rev-vdW-DF2 predicts that solid Ru(C16H20) (C16H20 has SMILES CC(C)(c1ccc[cH-]1)C(C)(C)c1ccc[cH-]1) (molecular crystal, space group P21/c, 12 formula units per primitive cell) has an average Ru–C bond length of 2.174 Å, an intermolecular d_min(C···H) of 2.61 Å, a minimum intermolecular H–H distance of 2.09 Å, a minimum intermolecular C–C distance of 3.35 Å and an intermolecular d_min(Ru···C) of 4.10 Å.